Task: estimate the DFT-HSE06 result for a Tc dopant on a Ga site in wurtzite GaN (charge +1, spin 1/2, about Cs symmetry, nucleus: Ga with 4 N at 1.92 to 2.01 Å, 3.12 Å from the atom with the most spin).
Answer: quadrupole coupling eQVzz/h of ⁶⁹Ga 23.0 MHz, field-gradient asymmetry η 0.29, net spin on the atom (in its Voronoi cell) 0.012 electrons, net s spin on the atom (in its PAW sphere) 0.004 electrons, net p spin on the atom (in its PAW sphere) 0.009 electrons and net d spin on the atom (in its PAW sphere) 0.002 electrons

Task: estimate the DD-PBE0 on HSE06 geometries result for the point defect Cd_Ga in beta-Ga2O3 (charge 0, spin 1/2, on the Ga site with 6 O at a mean 2.00 Å, about C1 symmetry, nucleus: Ga with 4 O at 1.82 to 1.88 Å, 1.88 Å from the atom with the most spin).
Answer: quadrupole coupling eQVzz/h of ⁶⁹Ga 17.8 MHz and net spin on the atom (in its Voronoi cell) -0.004 electrons